DFT results

## ordered In0.25Al0.75P in P-43m, substitutional carbon on the phosphorus site, ordered alloy, chemical potentials referenced to the elemental phases
r²SCAN with HSE06 band edges results
remark: not checked against measurements
ΔHf (EF = E_VBM + Eg/2): 2.35 eV
stable charge state q at midgap EF: -1 e

## Al8SbAs7 in F-43m, vanadium (V, which isn't a vacancy) on Al's site, an ordered alloy, on the 16e site with 3 As + 1 Sb neighbours at a mean 2.49 Å, with the pure elements as reservoirs
HSE06 results
remark: a hybrid suits this metal reservoir poorly; not checked against measurements
ΔHf (EF = E_VBM + Eg/2): 0.64 eV
stable charge state q at midgap EF: 0.00 e
formation energy E_f of the defect with charge 0 for a Fermi level at the top of the valence band: 0.64 eV
formation energy E_f of the defect with charge -1 for a Fermi level at the top of the valence band: 2.12 eV

## ordered ZnSe0.25S0.75 in P-43m, substitutional indium on the zinc site, ordered alloy, chemical potentials referenced to the elemental phases
r²SCAN with HSE06 band edges results
remark: not checked against measurements
ΔHf (EF = E_VBM + Eg/2): 0.64 eV
stable charge state q at midgap EF: 1 e

## 1T-hafnium(IV) sulfide in P-3m1, titanium interstitial, Δμi = 0 for all elements, relative to the elemental phases
rev-vdW-DF2 with HSE06 band edges results
remark: a lower state may be missing; not checked against measurements
ΔHf (EF = E_VBM + Eg/2): -2.17 eV
stable charge state q at midgap EF: 3 e

## LiNbO3-type lithium metatantalate, silver interstitial, Δμi = 0 for all elements, relative to the elemental phases
rev-vdW-DF2 with HSE06 band edges results
remark: a lower state may be missing; the guest may have taken a host atom's site; not checked against measurements
ΔHf (EF = E_VBM + Eg/2): 2.23 eV
stable charge state q at midgap EF: 1 e

## ordered Ga0.75Al0.25P in P-43m, substitutional iron on the aluminum site, ordered alloy, chemical potentials referenced to the elemental phases
HSE06 results
remark: a hybrid suits this metal reservoir poorly; not checked against measurements
ΔHf (EF = E_VBM + Eg/2): 1.40 eV
stable charge state q at midgap EF: -1 e
formation energy E_f of the defect with charge 0 for a Fermi level at the top of the valence band: 1.75 eV
formation energy E_f of the defect with charge -1 for a Fermi level at the top of the valence band: 2.54 eV

## ordered Mg0.125Zn0.875Se in F-43m, substitutional scandium on the magnesium site, ordered alloy, chemical potentials referenced to the elemental phases
HSE06 results
remark: a hybrid suits this metal reservoir poorly; not checked against measurements
ΔHf (EF = E_VBM + Eg/2): -0.79 eV
stable charge state q at midgap EF: 1 e
formation energy E_f of the defect with charge +1 for a Fermi level at the top of the valence band: -2.03 eV

## ordered Ga0.5Al0.5Sb in P-4m2, magnesium interstitial, ordered alloy, chemical potentials referenced to the elemental phases
rev-vdW-DF2 with HSE06 band edges results
remark: a lower state may be missing; the guest may have taken a host atom's site; not checked against measurements
ΔHf (EF = E_VBM + Eg/2): 0.82 eV
stable charge state q at midgap EF: 0.00 e

## rhombohedral lanthanum aluminium oxide, substitutional tungsten on the aluminum site, Δμi = 0 for all elements, relative to the elemental phases
r²SCAN with HSE06 band edges results
remark: not checked against measurements
ΔHf (EF = E_VBM + Eg/2): 3.37 eV
stable charge state q at midgap EF: 3 e